Computed values

rhombohedral MgPb4S2Se3 (R-3m) | PET-OMat-S (machine-learned potential) | Hill-averaged shear modulus GH: 23.97 GPa | Hill-averaged Young's modulus: 62.00 GPa | elastic stiffness coefficient c11: 75.12 GPa | elastic stiffness coefficient c12: 31.39 GPa | elastic stiffness coefficient c13: 40.18 GPa | elastic stiffness coefficient c33: 78.11 GPa
monoclinic Ca5Mg intermetallic (C2/m) | r2SCAN meta-GGA | DOS within ~0.2 eV of EF: 1.001 states/eV per atom | Hill-averaged shear modulus GH: 8.60 GPa | Hill-averaged Young's modulus: 22.47 GPa | VRH Poisson's ratio: 0.306 | longitudinal wave speed cL in a polycrystal: 4.410 km/s | polycrystalline transverse sound velocity: 2.332 km/s